DFT results

Q: What does HSE06 give for C on O's site next to W on In's site in bixbyite In2O3 [Ia-3] (in its lowest form at each charge) (remark: not checked against measurements)?
A: The (+3/+1) charge transition level above the VBM at -1.5% hydrostatic volume change is 1.764 eV, the (+3/+1) charge transition level above the VBM at +1.5% hydrostatic volume change is 1.852 eV, the charge transition level ε(+3/+1) relative to the VBM at -2% biaxial strain in the (001) plane, most favorable defect orientation is 1.758 eV, the charge transition level ε(+3/+1) relative to the VBM at +2% biaxial strain in the (001) plane, most favorable defect orientation is 1.891 eV, the defect level E(+3/+1) − E_v in the most stable orientation, uniaxially stressed along [110] to -1% strain is 1.807 eV and the defect level E(+3/+1) − E_v in the most stable orientation, uniaxially stressed along [110] to +1% strain is 1.826 eV.

Q: What does HSE06 give for Sc on Al's site next to a vacancy of N in wurtzite AlN [P63mc] (in its lowest form at each charge) (remark: not checked against measurements)?
A: The (+1/0) charge transition level above the VBM at -1.5% hydrostatic volume change is 3.628 eV, the (+1/0) charge transition level above the VBM at +1.5% hydrostatic volume change is 3.623 eV, the CTL (+1/0) referenced to the valence band edge, -2% in-plane biaxial strain on (001) is 3.860 eV, the CTL (+1/0) referenced to the valence band edge, +2% in-plane biaxial strain on (001) is 3.403 eV, the defect level E(+1/0) − E_v in the most stable orientation, uniaxially stressed along [100] to -1% strain is 3.675 eV and the defect level E(+1/0) − E_v in the most stable orientation, uniaxially stressed along [100] to +1% strain is 3.555 eV.

Task: estimate the HSE06 result for a ruthenium-on-indium substitution (Ru_In) in zinc blende InP (ground-state configuration in each charge state).
Answer: (+1/0) charge transition level above the VBM at -1.5% hydrostatic volume change 0.852 eV, (+1/0) charge transition level above the VBM at +1.5% hydrostatic volume change 0.869 eV, charge transition level ε(+1/0) relative to the VBM at -2% biaxial strain in the (001) plane, most favorable defect orientation 0.690 eV, charge transition level ε(+1/0) relative to the VBM at +2% biaxial strain in the (001) plane, most favorable defect orientation 0.679 eV, defect level E(+1/0) − E_v in the most stable orientation, uniaxially stressed along [110] to -1% strain 0.794 eV and defect level E(+1/0) − E_v in the most stable orientation, uniaxially stressed along [110] to +1% strain 0.784 eV

Q: What does HSE06 give for a vacancy–titanium defect pair (Vac_Si–Ti_Hf) in hafnon (HfSiO4) (ground-state configuration in each charge state) (remark: the supercell may bias an open shell's anisotropy; not checked against measurements)?
A: The (-1/-3) charge transition level above the VBM at -1.5% hydrostatic volume change is 2.955 eV, the (-1/-3) charge transition level above the VBM at +1.5% hydrostatic volume change is 2.861 eV, the CTL (-1/-3) referenced to the valence band edge, -2% in-plane biaxial strain on (001) is 2.986 eV, the CTL (-1/-3) referenced to the valence band edge, +2% in-plane biaxial strain on (001) is 2.850 eV, the defect level E(-1/-3) − E_v in the most stable orientation, uniaxially stressed along [100] to -1% strain is 2.935 eV and the defect level E(-1/-3) − E_v in the most stable orientation, uniaxially stressed along [100] to +1% strain is 2.907 eV.

Task: estimate the HSE06 result for a calcium–carbon defect pair (Ca_Al–C_O) in α-Al2O3 (ground-state configuration in each charge state) (remark: the supercell may bias an open shell's anisotropy; its two charges lie on unlike sites or axes; not checked against measurements).
Answer: (+1/-1) charge transition level above the VBM at -1.5% hydrostatic volume change 3.905 eV, (+1/-1) charge transition level above the VBM at +1.5% hydrostatic volume change 3.919 eV, CTL (+1/-1) referenced to the valence band edge, -2% in-plane biaxial strain on (001) 4.016 eV, CTL (+1/-1) referenced to the valence band edge, +2% in-plane biaxial strain on (001) 3.609 eV, defect level E(+1/-1) − E_v in the most stable orientation, uniaxially stressed along [100] to -1% strain 3.920 eV and defect level E(+1/-1) − E_v in the most stable orientation, uniaxially stressed along [100] to +1% strain 3.855 eV

Q: What does HSE06 give for Sr on Hf's site next to W on Hf's site in monoclinic HfO2 [P21/c] (in its lowest form at each charge) (remark: the supercell may bias an open shell's anisotropy; not checked against measurements)?
A: The (-1/-2) charge transition level above the VBM at -1.5% hydrostatic volume change is 4.087 eV, the (-1/-2) charge transition level above the VBM at +1.5% hydrostatic volume change is 3.935 eV, the CTL (-1/-2) referenced to the valence band edge, +2% in-plane biaxial strain on (001) is 3.910 eV, the thermodynamic transition level ε(-1/-2) relative to the valence band maximum, uniaxial stress along [100] giving -1% strain is 4.049 eV and the thermodynamic transition level ε(-1/-2) relative to the valence band maximum, uniaxial stress along [100] giving +1% strain is 3.949 eV.

Q: What does HSE06 give for a selenium-vacancy complex (Vac_Si–Se_Si) in diamond cubic Si [Fd-3m] (ground-state configuration in each charge state) (remark: the spin is unsure)?
A: The (+1/0) charge transition level above the VBM at -1.5% hydrostatic volume change is 0.585 eV, the (+1/0) charge transition level above the VBM at +1.5% hydrostatic volume change is 0.562 eV, the charge transition level ε(+1/0) relative to the VBM at -2% biaxial strain in the (001) plane, most favorable defect orientation is 0.709 eV, the charge transition level ε(+1/0) relative to the VBM at +2% biaxial strain in the (001) plane, most favorable defect orientation is 0.475 eV, the defect level E(+1/0) − E_v in the most stable orientation, uniaxially stressed along [110] to -1% strain is 0.633 eV and the defect level E(+1/0) − E_v in the most stable orientation, uniaxially stressed along [110] to +1% strain is 0.559 eV.

Task: estimate the HSE06 result for a zirconium–hafnium defect pair (Zr_La–Hf_La) in hexagonal La2O3 (ground-state configuration in each charge state) (remark: not checked against measurements).
Answer: (+2/0) charge transition level above the VBM at -1.5% hydrostatic volume change 4.562 eV, (+2/0) charge transition level above the VBM at +1.5% hydrostatic volume change 4.512 eV, CTL (+2/0) referenced to the valence band edge, -2% in-plane biaxial strain on (001) 4.570 eV, CTL (+2/0) referenced to the valence band edge, +2% in-plane biaxial strain on (001) 4.405 eV, defect level E(+2/0) − E_v in the most stable orientation, uniaxially stressed along [100] to -1% strain 4.507 eV and defect level E(+2/0) − E_v in the most stable orientation, uniaxially stressed along [100] to +1% strain 4.510 eV

Q: What does HSE06 give for a germanium-on-boron substitution (Ge_B) in cubic BAs (ground-state configuration in each charge state) (remark: a charge isn't stable at this strain; not checked against measurements)?
A: The (+1/0) charge transition level above the VBM at -1.5% hydrostatic volume change is 1.817 eV, the (+1/0) charge transition level above the VBM at +1.5% hydrostatic volume change is 1.836 eV, the CTL (+1/0) referenced to the valence band edge, -2% in-plane biaxial strain on (001) is 1.641 eV, the CTL (+1/0) referenced to the valence band edge, +2% in-plane biaxial strain on (001) is 1.564 eV, the thermodynamic transition level ε(+1/0) relative to the valence band maximum, uniaxial stress along [110] giving -1% strain is 1.739 eV and the thermodynamic transition level ε(+1/0) relative to the valence band maximum, uniaxial stress along [110] giving +1% strain is 1.754 eV.

Task: estimate the HSE06 result for a chromium-on-aluminum substitution (Cr_Al) in zinc blende AlAs (ground-state configuration in each charge state) (remark: not checked against measurements).
Answer: (0/-1) charge transition level above the VBM at -1.5% hydrostatic volume change 1.012 eV, (0/-1) charge transition level above the VBM at +1.5% hydrostatic volume change 0.962 eV, charge transition level ε(0/-1) relative to the VBM at -2% biaxial strain in the (001) plane, most favorable defect orientation 0.996 eV, charge transition level ε(0/-1) relative to the VBM at +2% biaxial strain in the (001) plane, most favorable defect orientation 0.787 eV, defect level E(0/-1) − E_v in the most stable orientation, uniaxially stressed along [110] to -1% strain 0.932 eV and defect level E(0/-1) − E_v in the most stable orientation, uniaxially stressed along [110] to +1% strain 0.970 eV

Task: estimate the HSE06 result for Ga on Mg's site next to Sc on Mg's site in MgO [Fm-3m] (in its lowest form at each charge) (remark: the supercell may bias an open shell's anisotropy; not checked against measurements).
Answer: (0/-1) charge transition level above the VBM at -1.5% hydrostatic volume change 6.484 eV, (0/-1) charge transition level above the VBM at +1.5% hydrostatic volume change 6.352 eV, charge transition level ε(0/-1) relative to the VBM at -2% biaxial strain in the (001) plane, most favorable defect orientation 6.437 eV, defect level E(0/-1) − E_v in the most stable orientation, uniaxially stressed along [110] to -1% strain 6.408 eV and defect level E(0/-1) − E_v in the most stable orientation, uniaxially stressed along [110] to +1% strain 6.360 eV

Task: estimate the HSE06 result for a scandium–scandium defect pair (Sc_Zr–Sc_Zr) in baddeleyite (ZrO2) (ground-state configuration in each charge state) (remark: the pair may not be bound; its two charges lie on unlike sites or axes; not checked against measurements).
Answer: (0/-2) charge transition level above the VBM at -1.5% hydrostatic volume change 1.317 eV, (0/-2) charge transition level above the VBM at +1.5% hydrostatic volume change 1.292 eV, CTL (0/-2) referenced to the valence band edge, -2% in-plane biaxial strain on (001) 1.415 eV, CTL (0/-2) referenced to the valence band edge, +2% in-plane biaxial strain on (001) 1.254 eV, thermodynamic transition level ε(0/-2) relative to the valence band maximum, uniaxial stress along [100] giving -1% strain 1.329 eV and thermodynamic transition level ε(0/-2) relative to the valence band maximum, uniaxial stress along [100] giving +1% strain 1.272 eV

Task: estimate the HSE06 result for a boron–aluminum defect pair (B_C–Al_Si) in 4H-SiC (ground-state configuration in each charge state) (remark: its two charges lie on unlike sites or axes; not checked against measurements).
Answer: (+4/0) charge transition level above the VBM at -1.5% hydrostatic volume change 0.172 eV, (+4/0) charge transition level above the VBM at +1.5% hydrostatic volume change 0.088 eV, CTL (+4/0) referenced to the valence band edge, -2% in-plane biaxial strain on (001) 0.132 eV, defect level E(+4/0) − E_v in the most stable orientation, uniaxially stressed along [100] to -1% strain 0.065 eV and defect level E(+4/0) − E_v in the most stable orientation, uniaxially stressed along [100] to +1% strain 0.061 eV

Q: What does HSE06 give for Ga on As's site next to interstitial H in zinc-blende GaAs [F-43m] (in its lowest form at each charge) (remark: the spin is unsure)?
A: The (+1/0) charge transition level above the VBM at -1.5% hydrostatic volume change is 0.186 eV, the (+1/0) charge transition level above the VBM at +1.5% hydrostatic volume change is 0.238 eV, the charge transition level ε(+1/0) relative to the VBM at -2% biaxial strain in the (001) plane, most favorable defect orientation is 0.112 eV, the charge transition level ε(+1/0) relative to the VBM at +2% biaxial strain in the (001) plane, most favorable defect orientation is 0.135 eV, the defect level E(+1/0) − E_v in the most stable orientation, uniaxially stressed along [110] to -1% strain is 0.174 eV and the defect level E(+1/0) − E_v in the most stable orientation, uniaxially stressed along [110] to +1% strain is 0.198 eV.

Task: estimate the HSE06 result for a copper-on-zinc substitution (Cu_Zn) in sphalerite ZnTe (ground-state configuration in each charge state) (remark: not checked against measurements).
Answer: (0/-1) charge transition level above the VBM at -1.5% hydrostatic volume change 0.187 eV, (0/-1) charge transition level above the VBM at +1.5% hydrostatic volume change 0.198 eV, charge transition level ε(0/-1) relative to the VBM at -2% biaxial strain in the (001) plane, most favorable defect orientation 0.178 eV, charge transition level ε(0/-1) relative to the VBM at +2% biaxial strain in the (001) plane, most favorable defect orientation 0.184 eV, defect level E(0/-1) − E_v in the most stable orientation, uniaxially stressed along [110] to -1% strain 0.178 eV and defect level E(0/-1) − E_v in the most stable orientation, uniaxially stressed along [110] to +1% strain 0.191 eV

Task: estimate the HSE06 result for Al on Si's site next to interstitial H in Si2N2O [Cmc21] (in its lowest form at each charge) (remark: the pair may not be bound; not checked against measurements).
Answer: (0/-2) charge transition level above the VBM at -1.5% hydrostatic volume change 4.789 eV, (0/-2) charge transition level above the VBM at +1.5% hydrostatic volume change 4.686 eV, CTL (0/-2) referenced to the valence band edge, -2% in-plane biaxial strain on (001) 4.842 eV, thermodynamic transition level ε(0/-2) relative to the valence band maximum, uniaxial stress along [100] giving -1% strain 4.768 eV and thermodynamic transition level ε(0/-2) relative to the valence band maximum, uniaxial stress along [100] giving +1% strain 4.701 eV

Q: What does HSE06 give for a boron–aluminum defect pair (B_Si–Al_Si) in alpha-quartz SiO2 [P3_221] (ground-state configuration in each charge state) (remark: the pair may not be bound; the supercell may bias an open shell's anisotropy; not checked against measurements)?
A: The (-1/-2) charge transition level above the VBM at -1.5% hydrostatic volume change is 3.617 eV, the (-1/-2) charge transition level above the VBM at +1.5% hydrostatic volume change is 3.629 eV, the CTL (-1/-2) referenced to the valence band edge, -2% in-plane biaxial strain on (001) is 3.621 eV, the CTL (-1/-2) referenced to the valence band edge, +2% in-plane biaxial strain on (001) is 3.621 eV, the defect level E(-1/-2) − E_v in the most stable orientation, uniaxially stressed along [100] to -1% strain is 3.631 eV and the defect level E(-1/-2) − E_v in the most stable orientation, uniaxially stressed along [100] to +1% strain is 3.624 eV.

Q: What does HSE06 give for a sulfur–lithium defect pair (S_O–Li_Ga) in beta-Ga2O3 [C2/m] (ground-state configuration in each charge state) (remark: its two charges lie on unlike sites or axes; not checked against measurements)?
A: The (+2/0) charge transition level above the VBM at -1.5% hydrostatic volume change is 2.411 eV, the (+2/0) charge transition level above the VBM at +1.5% hydrostatic volume change is 2.498 eV, the CTL (+2/0) referenced to the valence band edge, -2% in-plane biaxial strain on (001) is 2.499 eV, the CTL (+2/0) referenced to the valence band edge, +2% in-plane biaxial strain on (001) is 2.298 eV and the thermodynamic transition level ε(+2/0) relative to the valence band maximum, uniaxial stress along [100] giving +1% strain is 2.382 eV.

Q: What does HSE06 give for a germanium–aluminum defect pair (Ge_Y–Al_Y) in cubic Y2O3 (ground-state configuration in each charge state) (remark: its two charges lie on unlike sites or axes; not checked against measurements)?
A: The (+1/-1) charge transition level above the VBM at -1.5% hydrostatic volume change is 3.751 eV, the (+1/-1) charge transition level above the VBM at +1.5% hydrostatic volume change is 3.530 eV, the charge transition level ε(+1/-1) relative to the VBM at -2% biaxial strain in the (001) plane, most favorable defect orientation is 3.806 eV, the charge transition level ε(+1/-1) relative to the VBM at +2% biaxial strain in the (001) plane, most favorable defect orientation is 3.467 eV, the defect level E(+1/-1) − E_v in the most stable orientation, uniaxially stressed along [110] to -1% strain is 3.692 eV and the defect level E(+1/-1) − E_v in the most stable orientation, uniaxially stressed along [110] to +1% strain is 3.614 eV.

Q: What does HSE06 give for Au on Zn's site in zinc-blende ZnS [F-43m] (in its lowest form at each charge) (remark: the spin is unsure; not checked against measurements)?
A: The (+1/0) charge transition level above the VBM at -1.5% hydrostatic volume change is 0.219 eV, the (+1/0) charge transition level above the VBM at +1.5% hydrostatic volume change is 0.250 eV, the charge transition level ε(+1/0) relative to the VBM at -2% biaxial strain in the (001) plane, most favorable defect orientation is 0.185 eV, the charge transition level ε(+1/0) relative to the VBM at +2% biaxial strain in the (001) plane, most favorable defect orientation is 0.108 eV, the defect level E(+1/0) − E_v in the most stable orientation, uniaxially stressed along [110] to -1% strain is 0.177 eV and the defect level E(+1/0) − E_v in the most stable orientation, uniaxially stressed along [110] to +1% strain is 0.222 eV.